DFT results

The band of the antisymmetric C-H stretch of CH2 bonded to C and O (3 modes per cell) at the reacting site after the step O-H* + Hf(OEt)4 → O-Hf(OEt)3* + EtOH on α-cristobalite SiO2(101) with 4.9 single silanols per nm² (1.6 nm² cell) was studied in rev-vdW-DF2 (remark: not checked against measurements; the product may have lower forms), where its IR intensity per cell with the field normal to the surface equals 3.7 km/mol.

The band of the Si-N stretch of NH2 bonded to Hf and Si (the lower in wavenumber of 2 such; one mode per cell) at the reacting site after the step N-H* + HfBr4 → N-HfBr3* + HBr on (0001)-oriented β-Si<sub>3</sub>N<sub>4</sub> with 6.0 NH<sub>2</sub> and 6.0 NH surface species per nm² (1.5 nm² cell) was studied in rev-vdW-DF2 (remark: not checked against measurements; the product may have lower forms; less sure, as it couples to atoms that were held), where its IR intensity per cell with the field normal to the surface equals 4.7 km/mol.

Within r2SCAN+rVV10, the band of the skeletal bend at N bonded to two C and two Ru (mixed with the rock of CH3 bonded to N; symmetric Ru-N stretch of N bonded to two C and two Ru; the highest in wavenumber of 3 such; one mode per cell) at the reacting site before the step NMe2* → MeN=CH2* + H* (earlier: NMe2 is adsorbed alone) on adsorbate-free Ru(0001) (1.0 nm² cell) (remark: not checked against measurements) is found to have an IR intensity per cell with the field normal to the surface of 0.1 km/mol.

Within PBEsol, the band of the Si-H stretch of SiH bonded to Ge and two Si (one mode per cell) at the reacting site after the step Ge2H6(g) → Ge2H5* + H* (at the two atoms of one dimer (bare Si and bare Ge)) on otherwise H-terminated Si(001)-2×1 (2.4 nm² cell) (remark: not checked against measurements; the product may have lower forms) is found to have an IR intensity per cell with the field normal to the surface of 10 km/mol.

The band of the antisymmetric Mo-N stretch of N bonded to C and three Mo (the lower in wavenumber of 2 such; one mode per cell) at the reacting site after the step NMe2* → NMe* + CH3* (earlier: NMe2 is adsorbed alone) on adsorbate-free Mo(110) (1.1 nm² cell) was studied in r2SCAN+rVV10 (remark: not checked against measurements; the product may have lower forms), where its IR intensity per cell with the field normal to the surface equals 0.0 km/mol.

Within rev-vdW-DF2, the band of the bend of CH bonded to two C and Ru (the 2nd highest in wavenumber of 6 such; one mode per cell) at the reacting site after the step O-H* + RuCp2 → O-Ru(C5H5)* + CpH on OH-covered monoclinic HfO<sub>2</sub>(-111) (2.3 terminal OH nm⁻², 2.3 bridging OH nm⁻²) (1.3 nm² cell) (remark: not checked against measurements; the product may have lower forms) is found to have an IR intensity per cell with the field normal to the surface of 0.0 km/mol.

Within r2SCAN+rVV10, the band of the bend of OH bonded to Ga and W (the higher in wavenumber of 2 such; one mode per cell) at the reacting site before the step O-H* + O-WF5* → (O)2WF4* + HF (earlier: WF6 binds at O-H and loses F as HF) on amorphous InGaZnO<sub>4</sub> slab bearing 6.9 OH per square nanometer of surface (1.2 nm² cell) (remark: not checked against measurements; one small patch, and a learned potential made the glass) is found to have an IR intensity per cell with the field normal to the surface of 20 km/mol.